Computed values

At the PBE0-D3(BJ)//ωB97X-D3(BJ) level, gaseous BCl3(SMe2) (name: trichloro(dimethyl sulfide)boron) (remark: not checked against measurements) shows a first vertical ionization energy of 9.97 eV, an adiabatic ionization energy (cation is a weakly bound complex of fragments) of 8.82 eV, an EA_ad (anion is a loosely bound fragment complex) of 0.76 eV and a VDE (anion optimizes to a loose complex of fragments) of 4.27 eV.

According to PBE0-D3(BJ)//ωB97X-D3(BJ), gaseous AsH2(tBu) (name: (tert-butyl)arsine) has a first vertical ionization energy of 8.96 eV and an AIE of 8.40 eV.